First-principles data

* Si4GeC3 (P-43m): DFT (r2SCAN) energy of mixing from SiGe and SiC in the F-43m structure 427.7 meV/atom
* Si$_{2}$GeC (P$\bar{4}$m2): PET-OMAD-S (machine-learned potential) (remark: doubtful: the cell and its end members may not have kept one structure) energy of mixing from SiGe and SiC in the F-43m structure 369.3 meV/atom